First-principles data

PBEsol+D3 run on AuAlSe2 [P63/mmc] finished: formation energy per atom = -0.4 eV atom⁻¹
PBE run on Y3Al2 [P42/mnm], +2.4% uniaxial strain along [001] finished: density of states within about 0.4 eV of the Fermi energy = 1.185 states/eV per atom, strain-induced change in total energy = 2.799 meV atom⁻¹, axial stress under uniaxial loading (tensile positive) = 1.443 GPa
PBE run on SmB5P [P4mm], +3.6% uniaxial strain along [001], other dimensions held finished: computed band gap = 0.0 eV
r2SCAN run on LiNi6In3Sb3 [P-6m2] finished: density of states within about 0.4 eV of the Fermi energy = 0.465 states/eV per atom